Calculated properties

Al3SbAs2 (P-3m1, trigonal) (P-3m1 order with 17% unlike pairs) was studied in r2SCAN meta-GGA, where its density of states within about 0.4 eV of the Fermi level equals 0.281 states/eV per atom and its energy relative to the P-3m1 order with 33% unlike pairs equals 5.496 meV/atom.
Within r2SCAN meta-GGA, In3AsSb2 (P-3m1, trigonal) (P-3m1 order with 17% unlike pairs) is found to have a density of states within about 0.4 eV of the Fermi level of 0.496 states/eV per atom and an energy relative to the P-3m1 order with 33% unlike pairs of -1.048 meV/atom.
ScTi5N6 (C2/m) (at 2 GPa) was studied in WC, where its density of states within about 0.4 eV of the Fermi level equals 0.382 states/eV per atom.
Pd5AuIn3 (P63/mcm, hexagonal) (at 2.5 GPa) was studied in r2SCAN meta-GGA, where its density of states within about 0.4 eV of the Fermi level equals 0.339 states/eV per atom.
TaNbPd6 (P21/m) was studied in mTASK, where its density of states within about 0.4 eV of the Fermi level equals 0.480 states/eV per atom.
Within r2SCAN meta-GGA, Sr2Ca2Si3GeN4 (Pm, monoclinic) is found to have a density of states within about 0.4 eV of the Fermi level of 0.180 states/eV per atom.
TaMnNiRh (I-4m2, tetragonal) (+1.5% uniaxial strain along [001], other dimensions held) was studied in r2SCAN meta-GGA, where its density of states within about 0.4 eV of the Fermi level equals 0.719 states/eV per atom and its largest spin moment on one atom equals 3.265 μB.
Sr8AuN4 (R-3m) (+3.6% shear strain between [11-20] and [0001]) was studied in DFT-LDA, where its density of states within about 0.4 eV of the Fermi level equals 0.246 states/eV per atom, its energy relative to the unstrained cell equals 1.116 meV/atom and its shear stress equals 0.386 GPa.
Within TM, copper aluminate (Fd-3m, cubic) is found to have a density of states within about 0.4 eV of the Fermi level of 0.443 states/eV per atom, a spin polarisation near the Fermi level of -86.90 % and a largest spin moment on one atom of 0.657 μB.
GePb10C3 (R3m) was studied in DFT-LDA, where its density of states within about 0.4 eV of the Fermi level equals 0.477 states/eV per atom.
Mo2Re2S7Se (P3m1, trigonal) was studied in LDA (VWN), where its density of states within about 0.4 eV of the Fermi level equals 0.522 states/eV per atom.
Within HSE06 hybrid DFT, Ti3Ni2AgAl15 (Cm, monoclinic) is found to have a density of states within about 0.4 eV of the Fermi level of 0.365 states/eV per atom.
Within r²SCAN+D3(BJ), Hf3ZrSe3Te5 (P3m1, trigonal) (at 2 GPa) is found to have a density of states within about 0.4 eV of the Fermi level of 0.205 states/eV per atom.
Within r2SCAN meta-GGA, Ag2GaSbSe4 (Cmme, orthorhombic) is found to have a density of states within about 0.4 eV of the Fermi level of 0.241 states/eV per atom.
Within vdW-DF2, WTa3Se8 (P-6m2, hexagonal) is found to have a density of states within about 0.4 eV of the Fermi level of 0.572 states/eV per atom.
Ba3Sr3Ir3Al2Ga (Cm, monoclinic) (+1.6% uniaxial strain along [010], other dimensions held) was studied in r2SCAN meta-GGA, where its density of states within about 0.4 eV of the Fermi level equals 0.779 states/eV per atom, its energy relative to the unstrained cell equals 1.846 meV/atom and its uniaxial stress, positive in tension equals 0.952 GPa.
Co8BC3 (C2/m) (no spin) was studied in DFT (PBEsol), where its density of states within about 0.4 eV of the Fermi level equals 1.100 states/eV per atom and its energy relative to the ferromagnetic start equals 0.14 meV per Co atom.
Within r2SCAN meta-GGA, CaTi2O4 (Cmcm) (+1% biaxial strain in the (001) plane, other dimensions held) is found to have a density of states within about 0.4 eV of the Fermi level of 0.437 states/eV per atom, an energy relative to the unstrained cell of 2.739 meV/atom and a mean in-plane stress, positive in tension of 4.321 GPa.
Within DFT (PBEsol), Fe14CoNi (I4/mmm) (+2% biaxial strain in the (001) plane, other dimensions held) is found to have a density of states within about 0.4 eV of the Fermi level of 0.896 states/eV per atom, a spin polarisation near the Fermi level of -0.78 %, a largest spin moment on one atom of 2.503 μB and a mean in-plane stress, positive in tension of 7.648 GPa.
IrCu12Ga3 (P4/mmm, tetragonal) (on the lattice of IrNi12Ga3) was studied in r2SCAN meta-GGA, where its density of states within about 0.4 eV of the Fermi level equals 0.292 states/eV per atom.
Within DFT-LDA, Bi2SbS4 (Imma, orthorhombic) (+1% uniaxial strain along [100]) is found to have a density of states within about 0.4 eV of the Fermi level of 0.344 states/eV per atom.
Within N12, Ga7P2N2Sb3 (R3m, rhombohedral) is found to have a density of states within about 0.4 eV of the Fermi level of 0.124 states/eV per atom.
La8Sb3As2S3 (C2/m, monoclinic) (+1% uniaxial strain along [001], other dimensions held) was studied in r2SCAN meta-GGA, where its density of states within about 0.4 eV of the Fermi level equals 0.379 states/eV per atom, its energy relative to the unstrained cell equals 1.068 meV/atom and its uniaxial stress, positive in tension equals 1.117 GPa.
Within r2SCAN meta-GGA, Lu9Al3O2 (P-3m1, trigonal) is found to have a density of states within about 0.4 eV of the Fermi level of 0.692 states/eV per atom.
Within TASK, orthorhombic URe2 (+3% biaxial strain in the (001) plane, other dimensions held) is found to have a density of states within about 0.4 eV of the Fermi level of 1.469 states/eV per atom.
HfNb2TiO8 (P2/m, monoclinic) was studied in WC, where its density of states within about 0.4 eV of the Fermi level equals 0.506 states/eV per atom, its spin polarisation near the Fermi level equals 24.14 % and its largest spin moment on one atom equals 0.400 μB.
Within rVV10, VMo3S7Se (P3m1, trigonal) is found to have a density of states within about 0.4 eV of the Fermi level of 0.148 states/eV per atom, a spin polarisation near the Fermi level of -35.55 % and a largest spin moment on one atom of 0.790 μB.
Rh5Co (P4/mmm, tetragonal) (-2% uniaxial strain along [001]) was studied in r2SCAN meta-GGA, where its density of states within about 0.4 eV of the Fermi level equals 1.224 states/eV per atom and its largest spin moment on one atom equals 2.085 μB.
Within rev-vdW-DF2, W2Se3I2Br2 (P1) is found to have a density of states within about 0.4 eV of the Fermi level of 0.613 states/eV per atom.
Co6Sn5Al (Cmmm, orthorhombic) (on the lattice of Co6Ga5Al) was studied in HSE06 hybrid DFT, where its density of states within about 0.4 eV of the Fermi level equals 0.555 states/eV per atom.
Hf2ZrScNb4 (Cmm2) (Cmm2 order with 0% unlike pairs) was studied in TM, where its density of states within about 0.4 eV of the Fermi level equals 1.480 states/eV per atom.
Ta2Se8ICl (P1, triclinic) (on the lattice of Ta2Te8ICl) was studied in DFT-LDA, where its density of states within about 0.4 eV of the Fermi level equals 0.519 states/eV per atom.